Task: estimate the HSE06 on r2SCAN+rVV10 geometries result for a substrate-free Hf0.5Zr0.5O2 film with a thickness of 5 cation layers, cut parallel to the (010) plane of the polar Pca21 crystal (polar axis along c, alternating Hf and Zr planes, clean surfaces) (remark: not checked against measurements; the k-mesh can miss a band edge).
Answer: bulk-based electron affinity of the surface with the higher vacuum level 3.10 eV and electron affinity (EA) based on the bulk conduction band edge, on the side where the vacuum level is lower 2.79 eV